First-principles data

We ran RPBE on Ni at the coincidence interface of Cu(111) with Ru(0001) (one solute atom per 0.72 nm², matched at 13:12 surface cells, rotated by 16.1°, Ru strained by -2.7% and -2.7%) (remark: the same calculation in r2SCAN missed its lab check; an idealized interface, with no sites tried inside the Ru; the conductor would break within itself first) and found that its Rice-Wang strengthening energy per solute atom (positive = strengthening, negative = embrittling), solute remaining on the Cu surface is 0.07 eV.
When Cl segregant at the Ti-terminated Rh(111)/TiN(111) coincidence interface (one solute atom per 1.00 nm², matched at 16:13 surface cells, rotated by 13.9°, TiN strained by -0.4% and -0.4%) is calculated with r2SCAN meta-GGA (remark: this method missed its lab check; an idealized interface, with no sites tried inside the TiN; the conductor would break within itself first), the Rice-Wang strengthening energy per solute atom (positive = strengthening, negative = embrittling), solute remaining on the Rh surface is -4.23 eV and the change in work of separation per unit area (solute on the Rh fracture surface) is -0.68 J m-2.
When B at the coincidence interface of Rh(111) with Si-terminated 3C-SiC(111) (one solute atom per 0.75 nm², matched at 4:3 surface cells, rotated by 30°, SiC strained by 0.7% and 0.7%) is calculated with DFT (PBEsol) (remark: the same calculation in r2SCAN missed its lab check; an idealized interface, with no sites tried inside the SiC; a lower, rearranged form isn't counted; the conductor would break within itself first; includes a transfer of charge that parted faces wouldn't have), the solute-induced change in the work of separation per solute atom in the Rice-Wang model, solute on the SiC side after fracture (negative = embrittling) is -0.42 eV.
We ran DFT (PBEsol) on P_Al at the Σ5 (310)[001] STGB of CsCl-type RuAl (one solute atom per 0.84 nm²) (remark: not checked against measurements) and found that its ΔW_sep per solute atom (Rice-Wang), solute at the most stable site of either fracture surface, negative for embrittlement is 0.08 eV.
When Cl at the coincidence interface of Ru(0001) with β-Si3N4(0001) (one solute atom per 1.58 nm², matched at 25:3 surface cells, rotated by 30°, Si3N4 strained by 2.6% and 2.6%) is calculated with r2SCAN meta-GGA (remark: this method missed its lab check; an idealized interface, with no sites tried inside the Si3N4), the Rice-Wang strengthening energy per solute atom (positive = strengthening, negative = embrittling), solute remaining on the Ru surface is -3.40 eV and the change in work of separation per unit area (solute on the Ru fracture surface) is -0.34 J m-2.
We ran r2SCAN meta-GGA on As_Si at the (113) twin boundary in C54 TiSi2 (one solute atom per 0.72 nm², with a the shortest axis and c the longest) (remark: not checked against measurements; the fracture surfaces are metastable) and found that its free-surface minus interface segregation energy per solute atom (Rice-Wang, negative = embrittling), with the solute at its as-cleaved surface site is -1.01 eV, its change in work of separation per unit area (solute left in its as-cleaved position) is -0.23 J m-2 and its surface segregation energy from a substitutional site in bulk TiSi2, solute left at its as-cleaved site (negative if bound) is -1.21 eV.
When Ru at the coincidence interface of Cu(111) with β-Si3N4(0001) (one solute atom per 0.50 nm², matched at 9:1 surface cells, rotated by 0°, Si3N4 strained by -0.3% and -0.3%) is calculated with RPBE (remark: the same calculation in r2SCAN missed its lab check; an idealized interface, with no sites tried inside the Si3N4; the conductor would break within itself first; the fracture surfaces are metastable), the Rice-Wang strengthening energy per solute atom (positive = strengthening, negative = embrittling), solute remaining on the Cu surface is 0.48 eV.
We ran DFT (PBEsol) on interstitial H at the metastable form of the coincidence interface of C54 TiSi2(001) with N-terminated wurtzite AlN(000-1) (one solute atom per 0.79 nm², matched at 4:9 surface cells, rotated by 0.1°, AlN strained by 2.5% and 1.9%, with a the shortest axis and c the longest) (remark: the same calculation in r2SCAN missed its lab check; an idealized interface, with no sites tried inside the AlN; the clean interface may be only metastable; the conductor would break within itself first; includes a transfer of charge that parted faces wouldn't have) and found that its solute-induced change in the work of separation per solute atom in the Rice-Wang model, solute on the AlN side after fracture (negative = embrittling) is -2.12 eV.
When palladium solute at the Σ3[1-10](112) symmetrical tilt grain boundary in body-centered cubic molybdenum (one solute atom per 0.73 nm²) is calculated with DFT (PBEsol) (remark: only its sign in r2SCAN was checked against measurements), the free-surface minus interface segregation energy per solute atom (Rice-Wang, negative = embrittling), with the solute at its as-cleaved surface site is -0.82 eV.
We ran RPBE on Sn at the coincidence-site interface joining Mo(001) to TiN(001) (one solute atom per 0.79 nm², matched at 8:9 surface cells, rotated by 45°, TiN strained by -0.7% and -0.7%) (remark: the same calculation in r2SCAN missed its lab check; an idealized interface, with no sites tried inside the TiN) and found that its Rice-Wang strengthening energy per solute atom (positive = strengthening, negative = embrittling), solute remaining on the Mo surface is -1.63 eV.
When Sn at the coincidence interface of Cu(111) with Ta-terminated WC-type TaN(0001) (one solute atom per 0.66 nm², matched at 4:3 surface cells, rotated by 30°, TaN strained by -0.6% and -0.6%) is calculated with RPBE (remark: the same calculation in r2SCAN missed its lab check; an idealized interface, with no sites tried inside the TaN; the conductor would break within itself first), the Rice-Wang strengthening energy per solute atom (positive = strengthening, negative = embrittling), solute remaining on the Cu surface is -1.03 eV.
When sigma-5 (310)[001] symmetric tilt grain boundary in fcc Ir with Cl impurity (one solute atom per 0.94 nm²) is calculated with DFT (PBEsol) (remark: only its sign in r2SCAN was checked against measurements), the ΔW_sep per solute atom (Rice-Wang), solute at the most stable site of either fracture surface, negative for embrittlement is -4.71 eV.
We ran RPBE on H segregated to the (21-31) twin boundary of hcp Ru (one solute atom per 0.93 nm²) (remark: only its sign in r2SCAN was checked against measurements) and found that its ΔW_sep per solute atom (Rice-Wang), solute at the most stable site of either fracture surface, negative for embrittlement is -0.59 eV.
When interstitial N at the metastable form of the coincidence interface of Al3Sc(111) with N-terminated wurtzite AlN(000-1) (one solute atom per 1.16 nm², matched at 4:13 surface cells, rotated by 13.9°, AlN strained by 3.2% and 3.2%) is calculated with RPBE (remark: the same calculation in r2SCAN missed its lab check; an idealized interface, with no sites tried inside the AlN; the clean interface may be only metastable; the fracture surfaces are metastable; the conductor would break within itself first), the solute-induced change in the work of separation per solute atom in the Rice-Wang model, solute on the Al3Sc side after fracture (negative = embrittling) is 0.20 eV.
We ran RPBE on H at the coincidence interface of Ir(111) with Ta-terminated WC-type TaN(0001) (one solute atom per 1.02 nm², matched at 16:13 surface cells, rotated by 13.9°, TaN strained by 2.7% and 2.7%) (remark: the same calculation in r2SCAN missed its lab check; an idealized interface, with no sites tried inside the TaN; the conductor would break within itself first) and found that its solute-induced change in the work of separation per solute atom in the Rice-Wang model, solute on the TaN side after fracture (negative = embrittling) is -1.22 eV.
We ran r2SCAN meta-GGA on tin at the coincidence-lattice interface of rhodium (111) with the oxygen-terminated (0001) face of α-quartz SiO2 (one solute atom per 0.81 nm², matched at 13:4 surface cells, rotated by 13.9°, SiO2 strained by -1.5% and -1.5%) (remark: this method missed its lab check; an idealized interface, with no sites tried inside the SiO2; the host has moments that may be an artifact; the fracture surfaces are metastable; the bare oxygen-rich face may have a lower form) and found that its Rice-Wang strengthening energy per solute atom (positive = strengthening, negative = embrittling), solute remaining on the Rh surface is -1.19 eV and its change in work of separation per unit area (solute on the Rh fracture surface) is -0.23 J m-2.
We ran r2SCAN meta-GGA on interstitial B at the (101) twin boundary in MnP-type NiSi (one solute atom per 1.01 nm²) (remark: not checked against measurements; the fracture surfaces are metastable) and found that its ΔW_sep per solute atom (Rice-Wang), solute at the most stable site of either fracture surface, negative for embrittlement is -0.18 eV, its change in ideal work of separation per area, solute in its most stable free-surface site on either side is -0.03 J m-2 and its solute segregation energy to the free surface of NiSi, interstitial bulk reference, most favourable site on either fracture surface (negative favours segregation) is -2.33 eV.
We ran r2SCAN meta-GGA on Al at the Σ5 (001) twist boundary in face-centred cubic Rh (one solute atom per 0.72 nm²) (remark: only its sign was checked against measurements) and found that its free-surface minus interface segregation energy per solute atom (Rice-Wang, negative = embrittling), with the solute at its as-cleaved surface site is -0.01 eV and its change in work of separation per unit area (solute left in its as-cleaved position) is 0.00 J m-2.
When F solute atom at the Σ3 (112) symmetric tilt grain boundary about [1-10] in fcc Cu (one solute atom per 0.63 nm²) is calculated with RPBE (remark: only its sign in r2SCAN was checked against measurements), the ΔW_sep per solute atom (Rice-Wang), solute at the most stable site of either fracture surface, negative for embrittlement is -2.22 eV.
When S substituting for Al at the coincidence interface of IrAl(110) with Ta-terminated WC-type TaN(0001) (one solute atom per 1.14 nm², matched at 9:16 surface cells, rotated by 5.9°, TaN strained by -0.4% and -4.2%) is calculated with DFT (PBEsol) (remark: the same calculation in r2SCAN missed its lab check; an idealized interface, with no sites tried inside the TaN; the conductor would break within itself first), the solute-induced change in the work of separation per solute atom in the Rice-Wang model, solute on the TaN side after fracture (negative = embrittling) is -2.29 eV.
When Ir(111)/Ru(0001) (coherent interface, interfacial solute: H) (one solute atom per 0.77 nm², matched at 1:1 surface cells, rotated by 0°, Ru strained by 0.5% and 0.5%) is calculated with RPBE (remark: the same calculation in r2SCAN missed its lab check; an idealized interface, with no sites tried inside the Ru; the conductor would break within itself first), the Rice-Wang strengthening energy per solute atom (positive = strengthening, negative = embrittling), solute remaining on the Ir surface is -1.15 eV.
We ran rev-vdW-DF2 on Si substituting for Cu at the coincidence interface of Al-terminated θ-CuAl2(001) with two sheets of graphene (one solute atom per 1.08 nm², matched at 3:20 surface cells, rotated by 15°, graphene strained by 3.5% and -0.4%) (remark: the same calculation in r2SCAN missed its lab check; an idealized interface, with no sites tried inside the graphene) and found that its solute-induced change in the work of separation per solute atom in the Rice-Wang model, solute on the CuAl2 side after fracture (negative = embrittling) is -0.02 eV.
When Si at the coincidence interface of Ir(111) with β-Si3N4(0001) (one solute atom per 1.60 nm², matched at 25:3 surface cells, rotated by 30°, Si3N4 strained by 3.2% and 3.2%) is calculated with DFT (PBEsol) (remark: the same calculation in r2SCAN missed its lab check; an idealized interface, with no sites tried inside the Si3N4; includes a transfer of charge that parted faces wouldn't have), the solute-induced change in the work of separation per solute atom in the Rice-Wang model, solute on the Si3N4 side after fracture (negative = embrittling) is 1.48 eV.
We ran DFT (PBEsol) on N at the Ir/TiN coincidence interface (Ir(111) ∥ TiN(111), N-terminated) (one solute atom per 1.02 nm², matched at 16:13 surface cells, rotated by 13.9°, TiN strained by 0.8% and 0.8%) (remark: the same calculation in r2SCAN missed its lab check; an idealized interface, with no sites tried inside the TiN) and found that its Rice-Wang strengthening energy per solute atom (positive = strengthening, negative = embrittling), solute remaining on the Ir surface is -2.28 eV.
We ran r2SCAN meta-GGA on Ti_Al at the Σ5 (310)[001] STGB of CsCl-type IrAl (one solute atom per 0.85 nm²) (remark: not checked against measurements) and found that its free-surface minus interface segregation energy per solute atom (Rice-Wang, negative = embrittling), with the solute at its as-cleaved surface site is 0.62 eV, its change in work of separation per unit area (solute left in its as-cleaved position) is 0.12 J m-2 and its surface segregation energy from a substitutional site in bulk IrAl, solute left at its as-cleaved site (negative if bound) is 0.02 eV.
When the Cl_Mo substitutional defect at the (114) symmetric [1-10]-tilt grain boundary in C11b MoSi2 (one solute atom per 0.81 nm²) is calculated with RPBE (remark: not checked against measurements; the fracture surfaces are metastable), the ΔW_sep per solute atom (Rice-Wang), solute at the most stable site of either fracture surface, negative for embrittlement is -5.90 eV.
When Al at the Mo(110)/Si-terminated 3C-SiC(111) coincidence interface (one solute atom per 0.84 nm², matched at 6:5 surface cells, rotated by 19.5°, SiC strained by 2.3% and 0.2%) is calculated with RPBE (remark: the same calculation in r2SCAN missed its lab check; an idealized interface, with no sites tried inside the SiC; includes a transfer of charge that parted faces wouldn't have), the solute-induced change in the work of separation per solute atom in the Rice-Wang model, solute on the SiC side after fracture (negative = embrittling) is -0.94 eV.
When carbon at the coincidence-lattice interface of iridium (111) with the oxygen-terminated (0001) face of α-quartz SiO2 (one solute atom per 0.83 nm², matched at 13:4 surface cells, rotated by 13.9°, SiO2 strained by -0.4% and -0.4%) is calculated with RPBE (remark: the same calculation in r2SCAN missed its lab check; an idealized interface, with no sites tried inside the SiO2; the partner has distorted; a lower, rearranged form isn't counted; the fracture surfaces are metastable; the bare oxygen-rich face may have a lower form), the Rice-Wang strengthening energy per solute atom (positive = strengthening, negative = embrittling), solute remaining on the Ir surface is 0.00 eV.
We ran DFT (PBEsol) on Cl_Co substitutional defect at the coincidence-site interface of B20-type CoSi(001) and N-terminated TiN(111) (one solute atom per 1.15 nm², matched at 6:15 surface cells, rotated by 0°, TiN strained by 1.5% and -2.4%) (remark: the same calculation in r2SCAN missed its lab check; an idealized interface, with no sites tried inside the TiN; the interface was relaxed in a higher electronic state) and found that its solute-induced change in the work of separation per solute atom in the Rice-Wang model, solute on the CoSi side after fracture (negative = embrittling) is -3.22 eV.
When C at the coincidence interface of Al(111) with Al2-terminated α-Al2O3(0001) (one solute atom per 0.83 nm², matched at 3:1 surface cells, rotated by 30°, Al2O3 strained by 2.8% and 2.8%) is calculated with RPBE (remark: the same calculation in r2SCAN missed its lab check; an idealized interface, with no sites tried inside the Al2O3; the interface's composition is only metastable; a lower, rearranged form isn't counted; the fracture surfaces are metastable; the conductor would break within itself first; the functionals rank two forms differently), the solute-induced change in the work of separation per solute atom in the Rice-Wang model, solute on the Al2O3 side after fracture (negative = embrittling) is 0.00 eV.
When H-segregated Cu(111)/Ti(0001) coincidence interface (one solute atom per 0.66 nm², matched at 4:3 surface cells, rotated by 30°, Ti strained by -0.6% and -0.6%) is calculated with r2SCAN meta-GGA (remark: this method missed its lab check; an idealized interface, with no sites tried inside the Ti; the conductor would break within itself first), the Rice-Wang strengthening energy per solute atom (positive = strengthening, negative = embrittling), solute remaining on the Cu surface is 0.14 eV and the change in work of separation per unit area (solute on the Cu fracture surface) is 0.03 J m-2.
We ran r2SCAN meta-GGA on Rh(111)/Ru(0001) (coherent interface, interfacial solute: N) (one solute atom per 0.75 nm², matched at 1:1 surface cells, rotated by 0°, Ru strained by -0.6% and -0.6%) (remark: this method missed its lab check; an idealized interface, with no sites tried inside the Ru; the host has moments that may be an artifact; the conductor would break within itself first) and found that its Rice-Wang strengthening energy per solute atom (positive = strengthening, negative = embrittling), solute remaining on the Ru surface is -2.79 eV and its change in work of separation per unit area (solute on the Ru fracture surface) is -0.60 J m-2.